Computed values

At the r²SCAN+D3(BJ)-ATM level, gallium mononitride ((0001) plane strained biaxially by +1.5%, remaining dimensions unchanged) shows a CBM effective mass of 0.17 m_e. When unstrained GaN (wurtzite, P63mc) is measured, the electron mass is 0.2 m_e (300 K).
At the DFT (PBE) level, Mg4As2O9 (space group P-3) (at 2 GPa) shows a CBM effective mass of 0.37 m_e.
At the DFT (r2SCAN) level, monoclinic ordered K$_{0.5}$Na$_{0.5}$H$_{2}$N (space group #6) shows a CBM effective mass of 0.45 m_e.
At the DFT (PBE) level, trigonal ordered CuIn$_{0.5}$Al$_{0.5}$O$_{2}$ (space group #164) ((0001) plane strained biaxially by +1.6%, remaining dimensions unchanged) shows a CBM effective mass of 0.54 m_e.
According to PBE+D3, tetragonal TlNa$_{2}$AgO$_{2}$ (space group #107) has a CBM effective mass of 0.94 m_e.
At the DFT (LDA) level, Sc2InGaO6 (space group R3) shows a CBM effective mass of 0.44 m_e.
At the MS2 level, Na2Cd3Te4 (space group P-43m) shows a CBM effective mass of 0.13 m_e.
According to DFT (LDA), tetragonal GaAl$_{2}$SbAs$_{2}$ (space group #119) (remark: doubtful) has a CBM effective mass of 0.08 m_e.
At the DFT (PBEsol) level, tetragonal ordered K$_{0.4}$Na$_{0.6}$Br (space group #139) shows a CBM effective mass of 0.34 m_e.
According to DFT (LDA), orthorhombic arsenic anhydride (space group #43) ((100)-plane biaxial strain: +2.4%) has a CBM effective mass of 0.46 m_e.
According to GFN1-xTB (tight binding), Mo4S5Se3 (space group Cm) (-3.6% biaxial strain in the (100) plane) (remark: doubtful: it relaxed to a cell whose proportions differ from the given one's by over 8%) has a CBM effective mass of 0.86 m_e.
At the DFT (r2SCAN) level, tetragonal SrGa$_{2}$TiO$_{6}$ (space group #123) shows a CBM effective mass of 1.08 m_e.